Calculated properties

formula; case; theory; length of the newly formed Cu-O bond in the product [Å]
α-cristobalite SiO2(101) with 4.9 single silanols per nm²; reaction O-H* + Cu(acac)2 → O-Cu(acac)* + Hacac (first ligand exchange), 1.63 nm² cell; r2SCAN+rVV10; 1.79